[HSE06 ΔSCF on r²SCAN+rVV10 geometries] ZrO2(-111) (monoclinic, hydroxylated, bridging OH at 4.5 nm⁻²), Zr atom (in C9H17N2O3Zr; bonded to 2 N and 5 C, and to 2 O of the surface) of the adsorbed product of the step O-Zr(C5H5)(NMe2)2* + O3 → O-Zr(C5H5)(NMe2)(NMeCH2-OOOH)* (earlier: ZrCp(NMe2)3 binds at O-H and loses NMe2 as HNMe2), coverage 0.75 × 10¹⁴ cm⁻² (remark: not checked against measurements; the product may have lower forms; less sure for a transition metal in a compound): shift in Zr 3d5/2 binding energy from Zr bonded to 3 N and 5 C in gas-phase ZrCp(NMe2)3 = 0.29 eV